According to r²SCAN, In2P2S2TeSe5 (P1) has a formation energy per atom of -0.36 eV atom⁻¹.